| Crystal | System | Functional | Result |
|---|---|---|---|
| Mn3RhTe8 | Rh_Mn× in a sheet, 36-atom cell | PBEsol | thickness d from the bottommost to the topmost atom 3.425 Å; mean radial displacement of the defect's first coordination shell (positive outward) 0.016 Å; maximum change in position of a host atom 0.243 Å |
| PtVSe4 | P_Se (site 3 of 4) in a sheet, 12.5% P | r2SCAN | thickness d from the bottommost to the topmost atom 3.399 Å; average bond length at the dopant site (3 nearest neighbors) 2.385 Å; relative change in area per atom -1.724 % |
| ZrTe3 | Zr_Te× (next to 4 Zr) in a sheet, 32-atom cell | r2SCAN | thickness d from the bottommost to the topmost atom 6.804 Å; mean radial displacement of the defect's first coordination shell (positive outward) 0.200 Å; maximum change in position of a host atom 0.267 Å |
| γ-H4NBr | 2D sheet, 2 layers | HSE06+D3 | thickness d from the bottommost to the topmost atom 7.563 Å; mean interlayer distance 4.212 Å |
| TiZr2S6 | v_S× (next to 2 Ti and 1 Zr) in a sheet, 27-atom cell | r2SCAN | thickness d from the bottommost to the topmost atom 3.079 Å; mean radial displacement of the defect's first coordination shell (positive outward) 0.380 Å; maximum change in position of a host atom 0.399 Å |
| HfSn4S9Se | neutral S vacancy (site 2 of 9) in a sheet, 30-atom cell | HSE06 | thickness d from the bottommost to the topmost atom 3.627 Å; mean radial displacement of the defect's first coordination shell (positive outward) 0.168 Å; maximum change in position of a host atom 0.546 Å |
| LiZnCl3 | neutral Cl vacancy (4-fold site) in a sheet, 40-atom cell | r2SCAN | thickness d from the bottommost to the topmost atom 7.546 Å; mean radial displacement of the defect's first coordination shell (positive outward) 0.031 Å; maximum change in position of a host atom 0.619 Å |
| In2Zn2S5 | v_Zn× (site 2 of 2) in a sheet, 36-atom cell | r2SCAN | thickness d from the bottommost to the topmost atom 12.45 Å; mean radial displacement of the defect's first coordination shell (positive outward) -0.077 Å; maximum change in position of a host atom 0.336 Å |